Computed values

amorphous gallium zinc oxide with an atomic Ga:Zn ratio of 1:5, Zn atom (bonded to 4 O; 2.58 Å from the defect) at an O vacancy holding two H (charge +2; as one H on metal and a hydroxyl; the missing O was bonded to 1 Ga and 3 Zn; nearest metals Ga at 1.8 Å, Zn at 1.9 Å, Zn at 2.5 Å, Ga at 3.2 Å and Zn at 3.2 Å); LAK on r2SCAN geometries (remark: such values missed their lab check; a learned potential made the glass); QCC C_Q for Zn-67 17.3 MHz